Calculations on Na3Cr3USe8 (space group R-3m) with r2SCAN yield a saturation magnetic polarisation Js of 0.37 T.
Calculations on Rb2TlVCl6 (space group P21/m) with r2SCAN+U+rVV10 yield an E_f of -1.75 eV/atom.
Calculations on Zn13Al16 (space group I-43m) with r2SCAN yield a reflectivity at 450 nm of 90 %, a reflectivity at 550 nm of 90 %, a reflectivity at 633 nm of 89 % and a reflectivity at 650 nm of 89 %.
With r2SCAN, we obtain for ZrOsP (space group Pnma) an average Bader volume per Zr atom of 12.7 Å^3, an average Bader volume per Os atom of 18.3 Å^3 and an average Bader volume per P atom of 15.1 Å^3.
With r2SCAN, we obtain for ScNi2Al4 (space group Pnma) a wavelength of the dip in R(λ) of 570 nm and a reflectance R(λ_dip) of 47 %.
With r2SCAN, we obtain for Hf3Mn2Fe (space group P4/mmm) a D(EF) of 0.76 per eV per atom.
With r2SCAN+rVV10, we obtain for CsBiMgSe3 (space group P21/m) a first-neighbor distance r(Mg–Se) of 2.55 Å, a first-neighbor distance r(Bi–Se) of 2.76 Å and a first-neighbor distance r(Cs–Se) of 3.61 Å.
With r2SCAN, we obtain for Mg3Zn8Ga (space group R3m) a N_3d(EF) of Zn in states/(eV·Zn atom) of 0.008, a N_4s(EF) of Ga in states/(eV·Ga atom) of 0.12 and a N_4p(EF) of Ga in states/(eV·Ga atom) of 0.29.
With r2SCAN, we obtain for YbNiSn (space group Pnma) a Vzz at the Ni nucleus of 2.57 ×10²¹ V/m², a Ni quadrupolar asymmetry parameter ηQ of 0.44, an absolute value of the nuclear quadrupole coupling constant of nickel of 10.0 MHz, a highest ν_NQR(Ni) of 5.19 MHz, a Vzz at the Sn nucleus of 10.0 ×10²¹ V/m² and a Sn quadrupolar asymmetry parameter ηQ of 0.04.
Calculations on Ti3RhC2 (space group P63/mmc) with r2SCAN yield an interband ε2 at 3 eV of 18 and an interband ε2 at 5 eV of 11.
Calculations on BaV3O8 (space group P21/m) with r2SCAN+U shifted to the HSE06 gap yield a n∞ of 2.14, a high-frequency dielectric constant of 4.58, a 589 nm refractive index of 2.23, a long-wavelength birefringence of 0.161, a birefringence at 589 nm of 0.139 and an Abbe coefficient of 14.
With r2SCAN, we obtain for MgPdSn3 (space group C2/m) a calculated electronic band gap Eg with SOC included of 0.00 eV.
Calculations on Cu3P2Se8 (space group P-3m1) with r2SCAN+rVV10 yield a density of states effective mass for electrons of 8.1 m_e, an effective conduction band density of states (300 K) of 5.8e+20 per cm³, an energy difference from the first conduction band to the next with the same spin of 0.03 eV, a hole effective mass of 1.8 m_e, an effective hole mass for density of states calculations of 2.6 m_e and a hole effective density of states (Nv) at 300 K of 1.1e+20 per cm³.
Calculations on LiTl2LuBr6 (space group P21/c) with r2SCAN+rVV10 yield a first-neighbor distance r(Li–Br) of 2.71 Å, a first-neighbor distance r(Lu–Br) of 2.73 Å and a first-neighbor distance r(Tl–Br) of 3.31 Å.
With r2SCAN, we obtain for MgAuAs (space group F-43m) an interband ε2 at 3 eV of 13 and an interband ε2 at 5 eV of 12.
With r2SCAN, we obtain for lead titanium oxide (space group C2/c) a stiffness coefficient c46 of -8.9 GPa.